Computed values

Formula, Symmetry, System, Functional, Remark, Result
ordered SnHgS₀.₅TeSe₀.₅, Pm, -, PET-MAD-S 1.6 (machine-learned potential), doubtful: it includes the strain energy of another functional's geometry, formation enthalpy -0.20 eV atom⁻¹
VMg₂O₃, C2/m, -, GGA-PBEsol, doubtful: the gap is so narrow that the bands may be crossed or inverted, theoretical band gap 0.14 eV
Au₂ThRb₂Se₄, C2/m, on the lattice of Rb2ThAu2Te4, GGA-PBEsol, -, theoretical band gap 0.93 eV
TaVWRu, P4mm, -1.5% uniaxial strain along [110], r²SCAN, -, theoretical band gap 0.00 eV
CaMgO2, P3121, -, GGA-PBEsol, -, theoretical band gap 3.47 eV
Zn₂Pt₂Rh₂NbTi, C222, -, r²SCAN, -, ρ_calc 12.33 g/cm3; avg. NN distance r_NN 2.704 Å; cell parameter a 5.647 Å; unit-cell edge length b 7.328 Å; c 5.645 Å; average Ti-site bond length (12 nearest neighbors) 2.743 Å
Ag3InSnBi, R3, -, MACE-MPA-0 (machine-learned potential), doubtful, atomic volume 23.5 A^3/atom
ordered Sr₂Si₀.₅Ge₀.₅O₄, F222, -, vdW-DF3-opt2, -, atomic volume 15.5 A^3/atom